{"compound": "ordered Ga0.5Al0.5As", "space_group": "P3m1", "system": "+1.2% biaxial strain in the (0001) plane", "method": "PBE", "lowest optical phonon at the zone centre (negative if imaginary) [cm⁻¹]": 49.27}
{"compound": "rutile-type zinc(II) fluoride", "system": "+3% uniaxial strain along [001], other dimensions held", "method": "PBE", "lowest optical phonon at the zone centre (negative if imaginary) [cm⁻¹]": 84.80, "mean electronic relative permittivity": 2.553, "long-wavelength refractive index (mean over directions)": 1.598, "birefringence (extraordinary less ordinary index)": 0.040, "experiment": "unstrained ZnF2 (rutile, P42/mnm): refractive index 1.497 (single crystal)"}
{"compound": "AlGa2InS6", "space_group": "R3", "method": "PBEsol", "lowest optical phonon at the zone centre (negative if imaginary) [cm⁻¹]": 74.53}
{"compound": "CuCo2Ni", "space_group": "P4/mmm", "method": "MACE-MPA-0 (machine-learned potential)", "lowest optical phonon at the zone centre (negative if imaginary) [cm⁻¹]": 144.9}
{"compound": "HfSrP2", "space_group": "R-3m", "method": "SevenNet-l3i5 (machine-learned potential)", "lowest optical phonon at the zone centre (negative if imaginary) [cm⁻¹]": 79.14}
{"compound": "GaCe3", "space_group": "Pm-3m", "method": "LDA", "lowest optical phonon at the zone centre (negative if imaginary) [cm⁻¹]": 38.44}
{"compound": "TiSiC2", "space_group": "P3m1", "method": "PBE", "lowest optical phonon at the zone centre (negative if imaginary) [cm⁻¹]": 95.02, "mean electronic relative permittivity": 12.59, "long-wavelength refractive index (mean over directions)": 3.548}
{"compound": "ordered In0.25Al0.75Sb", "space_group": "Amm2", "method": "PBE", "lowest optical phonon at the zone centre (negative if imaginary) [cm⁻¹]": 38.34}
{"compound": "Pb2LaRbO6", "space_group": "P4/mmm", "method": "MACE-MPA-0 (machine-learned potential)", "lowest optical phonon at the zone centre (negative if imaginary) [cm⁻¹]": -71.54}
{"compound": "Ta5Zr2HfSi4", "space_group": "Cmm2", "method": "MACE-MPA-0 (machine-learned potential)", "lowest optical phonon at the zone centre (negative if imaginary) [cm⁻¹]": 62.35}
{"compound": "cubic lanthanum aluminium oxide", "system": "-3% uniaxial strain along [111]", "method": "PET-OMAD-S (machine-learned potential)", "lowest optical phonon at the zone centre (negative if imaginary) [cm⁻¹]": 46.21}
{"compound": "InIrP", "space_group": "F-43m", "method": "LDA", "lowest optical phonon at the zone centre (negative if imaginary) [cm⁻¹]": 97.76}
{"compound": "RbLuAsI", "space_group": "R3m", "system": "at 2 GPa", "method": "PBEsol", "lowest optical phonon at the zone centre (negative if imaginary) [cm⁻¹]": 67.33, "mean electronic relative permittivity": 6.647, "long-wavelength refractive index (mean over directions)": 2.578}
{"compound": "SnZrPb2O6", "space_group": "Amm2", "method": "MACE-MPA-0 (machine-learned potential)", "lowest optical phonon at the zone centre (negative if imaginary) [cm⁻¹]": -65.39}
{"compound": "cinnabar-type HgSe", "space_group": "P3221", "system": "+2.25% biaxial strain in the (0001) plane", "method": "PET-MAD-S 1.6+D3(BJ) (machine-learned potential)", "lowest optical phonon at the zone centre (negative if imaginary) [cm⁻¹]": 32.73}
{"compound": "IrPtCoRu", "space_group": "P4mm", "method": "SevenNet-0 (machine-learned potential)", "lowest optical phonon at the zone centre (negative if imaginary) [cm⁻¹]": 38.86}
{"compound": "Ga2AgLi", "space_group": "P2/m", "method": "MACE-MPA-0 (machine-learned potential)", "lowest optical phonon at the zone centre (negative if imaginary) [cm⁻¹]": 42.45}
{"compound": "rock-salt BaS", "space_group": "Fm-3m", "system": "+2% uniaxial strain along [110]", "method": "r²SCAN", "lowest optical phonon at the zone centre (negative if imaginary) [cm⁻¹]": 140.1}
{"compound": "chromium disilicide", "space_group": "Fm-3m", "method": "PBEsol", "lowest optical phonon at the zone centre (negative if imaginary) [cm⁻¹]": 251.9}
{"compound": "Ga4Al3As6Bi", "space_group": "I-4m2", "method": "GFN1-xTB (tight binding)", "lowest optical phonon at the zone centre (negative if imaginary) [cm⁻¹]": -28.55}
{"compound": "Pd2SeTe", "space_group": "P-6m2", "system": "+1% biaxial strain in the (0001) plane", "method": "PET-MAD-S 1.6 (machine-learned potential)", "lowest optical phonon at the zone centre (negative if imaginary) [cm⁻¹]": 66.15}
{"compound": "L10 PdPt", "system": "-1.5% biaxial strain in the (001) plane, other dimensions held", "method": "vdW-DF-C09", "lowest optical phonon at the zone centre (negative if imaginary) [cm⁻¹]": 152.2}
{"compound": "Sn2Cs2BrCl5", "space_group": "I4/mmm", "method": "SevenNet-0 (machine-learned potential)", "lowest optical phonon at the zone centre (negative if imaginary) [cm⁻¹]": -56.64}
{"compound": "Ta3SeI7", "space_group": "P6_3mc", "system": "at 4 GPa", "method": "PET-MAD-S 1.6+D3(BJ) (machine-learned potential)", "lowest optical phonon at the zone centre (negative if imaginary) [cm⁻¹]": 27.52}